DFT results

At the transition-state theory on r²SCAN+rVV10 level, the reaction OH* + MeSH → SMe* + H2O (MeSH = methanethiol) on methylated amorphous SiO2 with 2.8 Si-CH3/nm² and 1.4 OH/nm² (model of SiOCH) (1.45 nm² supercell, gas pressure 10 Pa) (remark: this method missed its lab check on sticking probabilities; one patch of a glass that a learned potential made; the slab may have a lower form; with estimated vibrations) shows an Arrhenius activation energy E_a with the adsorbed state as initial state, T = 250 °C of 1.54 eV, a log10 of the first-order pre-exponential factor for reaction of the adsorbed species in s⁻¹ at 250 °C of 11.2, a lg(k/s⁻¹) for the reaction starting from the adsorbed state, 250 °C of -3.7, a log10 of the reverse rate constant in s⁻¹ at 250 °C of 4.6 and a log10 γ (γ = reaction probability per collision) at 250 °C of -15.0.
According to transition-state theory on r²SCAN+rVV10, the reaction Ru(dmbd)(CO)3 → Ru(dmbd)(CO)2* + CO* (Ru(dmbd)(CO)3 = tricarbonyl(2,3-dimethylbutadiene)ruthenium) at a full inhibitor layer of bis(dimethylamino)dimethylsilane (bound by SiMe2(NMe2)2 → SiC6H17N2* + ½ H2; 1.9 per nm²), less one molecule per cell, on clean Ru(0001) (1.57 nm² supercell, gas pressure 10 Pa) (remark: not checked against measurements; with estimated vibrations) has an Arrhenius activation energy E_a with the adsorbed state as initial state, T = 250 °C of 0.26 eV, a log10 of the first-order pre-exponential factor for reaction of the adsorbed species in s⁻¹ at 250 °C of 13.1, a lg(k/s⁻¹) for the reaction starting from the adsorbed state, 250 °C of 10.6, a log10 of the reverse rate constant in s⁻¹ at 250 °C of 10.6 and a base-10 logarithm of the per-site forward rate in s⁻¹ at 250 °C, assuming no reverse reaction of 4.1.
According to transition-state theory on HSE06-D3(BJ)//r²SCAN+rVV10, the reaction [C4H7O2]* + Mo(CO)6 → [C4H7O2]Mo(CO)5* + CO at a full inhibitor layer of butanoic acid (bound by nPrCOOH + NH2* → C4H7O2* + NH3; 4.3 per nm²) on amorphous Si3N4 with 4.3 NH2 and 4.3 NH per nm² (1.16 nm² cell, gas at 10 Pa) (remark: not checked against measurements; its edge-sharing tetrahedra may be unusually reactive; one patch of a glass that a learned potential made; the slab has a lower form; with estimated vibrations) has an Arrhenius activation energy E_a with the adsorbed state as initial state, T = 250 °C of 1.40 eV, a lg(k/s⁻¹) for the reaction starting from the adsorbed state, 250 °C of -1.2, a log10 of the reverse rate constant in s⁻¹ at 250 °C of 7.4 and a log10 γ (γ = reaction probability per collision) at 250 °C of -13.7.
At the transition-state theory on optB88-vdW//r²SCAN+rVV10 level, the reaction Hf(NEtMe)4 → HfC12H32N4(H)* (in which the surface's O-H bond parts, with what it took from the surface in brackets; Hf(NEtMe)4 = tetrakis(ethylmethylamido)hafnium) at a full inhibitor layer of aniline (bound by aniline + OH* → C6H6N* + H2O; 4.2 per nm²), less one molecule per cell, on amorphous HfO2 with 6.7 OH per nm² (1.19 nm² cell, gas at 10 Pa) (remark: not checked against measurements; crowded by its periodic images; one patch of a glass that a learned potential made; with estimated vibrations) shows an Arrhenius activation energy E_a with the adsorbed state as initial state, T = 250 °C of 0.17 eV, a lg(k/s⁻¹) for the reaction starting from the adsorbed state, 250 °C of 9.4 and a base-10 logarithm of the per-site forward rate in s⁻¹ at 250 °C, assuming no reverse reaction of 3.9.